First-principles data

Crystal & Space group & Case & Method & Remark & Result \\
\hline
SnGe2O6 & P42/mnm & - & r2SCAN meta-GGA & - & density 6.51 g/cm³; energy above competing phases 36 meV/atom; cohesive energy 4.92 eV/atom \\
LaYMgO4 & I4mm & - & HSEsol & - & net magnetic moment 0.00 μB/atom \\
Zn2AlSiPSe4 & C222 & (010) surface & r2SCAN meta-GGA & may be polar & surface energy 0.86 J/m2 \\
Cu4Al & I4/m & - & r2SCAN meta-GGA & - & net magnetic moment 0.00 μB/atom \\
thulium copper oxide TmCuO2 & P63/mmc & - & r2SCAN meta-GGA & - & depth of the self-trapped hole's level 0.68 eV; hole self-trapping energy 0.13 eV \\
Li3In3SiTe4Se4 & P-4 & - & r2SCAN+rVV10 & - & bulk modulus 27 GPa \\
PdIn14Ge6S28 & P-1 & - & r2SCANh & - & density 4.51 g/cm³; energy above competing phases 112 meV/atom \\
AlSi2S & R-3m & (0001) slab & r2SCAN meta-GGA & - & surface energy 0.03 J/m2 \\
cadmium zinc beryllium sulfide Cd4ZnBe3S8 & Pc & - & r2SCAN+rVV10 & - & energy above competing phases 26 meV/atom \\
Zr-Ir-Au compound Zr5Ir3Au7 & Cm & (001) slab, sites: 2 & the study of adsorption in the RPA (on RPBE's orbitals and r2SCAN's structures) & - & adsorption energy of CO in the RPA -1.67 eV \\
ordered Hf0.5Zr0.5Se2 & C2/c & - & HSE06 hybrid DFT & - & theoretical band gap 1.00 eV \\
copper niobium oxide Cu6NbO8 & I422 & - & r2SCAN meta-GGA & - & formation energy -1.12 eV/atom \\
calcium scandium nitride Ca2Sc8N9 & R-3m & (0001) slab & r2SCAN meta-GGA & - & surface energy 0.72 J/m2 \\
Ca-Ti-Al compound CaTiAl4 & P4/nmm & hydrogen interstitial & r2SCAN meta-GGA & - & binding energy of one added H atom 0.87 eV; volume that one added H atom takes up -8.8 Å³; change of the cell's net moment with one H atom added 0.00 μB \\
KBa16Ag15Sb15P & P-6m2 & - & HSEsol & - & formation energy -0.89 eV/atom \\
Na2TeO2F4 & P42/mnm & - & r2SCAN+rVV10 & - & hole self-trapping energy 1.20 eV; depth of the self-trapped hole's level 2.88 eV \\
Sc-Co-Pt compound Sc3CoPt2 & Cmmm & - & r2SCAN meta-GGA & - & formation energy -1.01 eV/atom \\
lithium carbide LiC5 & Cmmm & - & r2SCAN meta-GGA & - & bulk modulus 162 GPa \\
calcium lead zirconium oxide Ca2PbZrO6 & R3 & (0001) slab & r2SCAN meta-GGA & - & surface energy 0.99 J/m2 \\
chromium ruthenium boride CrRuB8 & P21/c & - & r2SCAN meta-GGA & - & bulk modulus 266 GPa \\
thulium ruthenium germanide Tm2Ru3Ge5 & Ibam & - & r2SCAN meta-GGA & - & bulk modulus 153 GPa \\
YWSbO6 & P2/c & - & r2SCAN meta-GGA & - & volume 13.9 Å³/atom \\
indium gallium molybdenum fluoride In8Ga7MoF32 & P-1 & - & r2SCAN meta-GGA & the magnetic order is undecided & largest atomic moment 1.70 μB; magnetisation 0.05 T; lead of parallel spins over the best other order 0.0 meV per magnetic atom \\
copper hafnium tantalum oxide Cu3HfTa3O12 & P2/c & (010) slab & r2SCAN meta-GGA & - & surface energy 1.13 J/m2 \\